Computed values

crystal & method & remark & result \\
\hline
V(110) on YF3(001) (β-YF3 structure) & r2SCAN+rVV10 with HSE06 band edges & - & n-type Schottky barrier height 3.53 eV \\
cubic Nb(110) on hexagonal Mg$_3$BN$_3$(10-10) & r2SCAN+rVV10 & this method failed a lab check: work of separation & W$_{sep}$ 1.92 J m⁻² \\
Fm-3m Ag(110) on P21/c Ba2Bi2O5(100) & r2SCAN+rVV10 & this method failed a lab check: work of separation & W$_{sep}$ 0.684 J m⁻² \\
cubic Na(100) on cubic Pd$_{13}$Te$_3$(100) & r2SCAN+rVV10 & - & W$_{sep}$ 1.85 J m⁻²; smallest cross-interface atomic separation 2.68 Å; Φ(film) − Φ(substrate) -2.06 eV \\
cubic ScPt$_3$(110) on tetragonal ZnSnAs$_2$(110) & r2SCAN+rVV10 & this method failed a lab check: work of separation & W$_{sep}$ 3.01 J m⁻² \\
Bi$_2$Te$_2$Se/InSe bilayer & r2SCAN+rVV10 with HSE06 band edges & - & conduction band offset E$_c$(top layer) − E$_c$(bottom layer) -0.940 eV \\
Mg on CdZnTe$_2$(110) & r2SCAN with HSE06 band edges & this method failed a lab check: a barrier's change between two contacts on one III–V crystal; this method failed a lab check: a barrier's change between two nitrides or other such compounds on Si or Ge & n-type Schottky barrier height 0.294 eV; p-type Schottky barrier height 1.18 eV \\
cubic Ag(110) on top of triclinic HfZrO$_4$(101) [baddeleyite (-101)] & r2SCAN+rVV10 with HSE06 band edges & this method failed a lab check: a barrier's change between two metals on one substrate & n-type Schottky barrier height 1.63 eV; p-type Schottky barrier height 3.74 eV \\